Computed values

When the (110) surface of ZrTiAg (P4/nmm) (9.8 Å film) is calculated with r2SCAN+D3(BJ)-ATM, the work function is 4.11 eV.